First-principles data

At the PBEsol level, monoclinic SrPt₂SnAs(010) surface (P2₁/m, #11) (t_film = 6.7 Å) shows a DOS within ~0.2 eV of EF of 0.606 states/eV per atom.
At the r²SCAN+rVV10 level, monoclinic MnGeSe₄ (P2/m, #10) shows a lattice parameter a of 6.256 Å, a lattice parameter b of 3.544 Å, a cell parameter along the c axis of 6.349 Å, a volumetric mass density of 5.537 g/cm^3, an average distance from each atom to its closest neighbor of 2.491 Å and a β (conventional cell) of 109.1 °.
At the PBEsol level, cubic ordered Mg₀.₇₅Cd₀.₂₅Te (Pm3̄m, #221) shows a K0 of 52 GPa.
At the LDA level, orthorhombic VIr₂Al₈(001) surface (Immm, #71) (t_film = 5.5 Å) shows a work function φ of 4.45 eV.
At the BEEF-vdW level, tetragonal Rh₃BSn (P4/mbm, #127) shows a DOS within ~0.2 eV of EF of 0.319 states/eV per atom.
At the PBEsol level, the (010) surface of Ir5RhAl6 (Cmmm) (6.3 Å film) shows a surface energy σ of 2.20 J/m².
According to r²SCAN+rVV10, monoclinic SnMoSe₄ (Cm, #8) has a lattice parameter a of 12.31 Å, a lattice parameter b of 3.513 Å and a cell parameter along the c axis of 6.564 Å.
According to vdW-DF2, tetragonal LaZnNiGe₂(100) surface (I4̄m2, #119) (t_film = 6.2 Å) (remark: doubtful: it includes the strain energy of another functional's geometry) has a surface energy σ of 0.75 J/m².